First-principles data

Within hybrid DFT (HSE06), NiPd2Si6 (space group P-3m1, no. 164) is found to have a theoretical energy gap of 0.00 eV. RuCrTa2 (space group Fm-3m, no. 225) was studied in hybrid DFT (HSE06), where its theoretical energy gap equals 0.00 eV. Within hybrid DFT (HSE06), Ti6O (space group P-31m) (+2% uniaxial strain along [11-20]) is found to have a theoretical energy gap of 0.00 eV. BiGa (space group P4/nmm, no. 129) was studied in sX-LDA, where its theoretical energy gap equals 0.00 eV. Within HLE17, Zn2Hg2MgO5 (space group R3m, no. 160) is found to have a theoretical energy gap of 0.32 eV. Na2N3Br (space group P4/mbm, no. 127) was studied in DFT (r2SCAN), where its theoretical energy gap equals 3.71 eV. Within hybrid DFT (HSE06), AgLaSrSe3 (space group C2/m, no. 12) is found to have a theoretical energy gap of 1.74 eV. V4N3 (space group I4/mmm, no. 139) was studied in HISS, where its theoretical energy gap equals 0.00 eV. Al3GaN2P2 (space group P3m1, no. 156) (+4.5% biaxial strain in the (0001) plane, other dimensions held) was studied in HSE12s, where its theoretical energy gap equals 0.28 eV. PdLaSi (space group P-6m2, no. 187) was studied in vdW-DF-cx (remark: doubtful: it relaxed to a cell whose proportions differ from the given one's by over 8%), where its theoretical energy gap equals 0.00 eV. GaAl2P2Sb (space group Imm2) was studied in hybrid DFT (HSE06), where its theoretical energy gap equals 1.47 eV. Within HSE06+D3(BJ), BiSbS2Te (space group Cm, no. 8) is found to have a theoretical energy gap of 0.76 eV.